DFT results

Crystal	Space group	Case	Functional	Remark	WF [eV]	experiment
(001)-oriented Hf2NbN3 surface	Cmcm	6.7-Å-thick slab	LDA	-	2.57	-
(010)-oriented NbWMo surface	Fmm2	9.0-Å-thick slab	PBEsol	-	4.64	-
(010)-oriented Mo3Al surface	Immm	4.4-Å-thick slab	r2SCAN	-	4.77	-
ordered Sb2S0.5Se2.5	-	neutral vacancy on the selenium sublattice (site 1 of 3) in a sheet, periodic cell with 20 atoms	PBEsol	-	4.62	-
(11-20)-oriented PtNiCuAl2 surface	P3m1	4.1-Å-thick slab	PBE	-	4.43	-
(001)-oriented Mg4Sb2O surface	I4/mmm	7.2-Å-thick slab	vdW-DF	-	4.07	-
(110)-oriented Mn2ZnAl surface	P4/mmm	3.8-Å-thick slab	PBEsol	-	4.43	-
FeNiI2Br2	-	2D sheet	PBEsol	doubtful	4.91	-
(111)-oriented W surface	Im-3m	10.9-Å-thick slab	PBE	-	4.17	work function = 4.49 eV (bcc, (111) face, mean of 11 values, field emission)
RuNi	-	(100)-oriented film, around 8 Å thick, {111} surface in the parent cubic setting, substitutional Co on the outermost Ni sites	PBEsol	doubtful	5.16	-
(111)-oriented L12 Au3Li surface	-	4.6-Å-thick slab	r2SCAN+D3(BJ)	-	4.81	-
ordered Sb2S1.5Te1.5	Cm	2D sheet, 3 layers thick	PBE+D3(BJ)	doubtful	5.83	-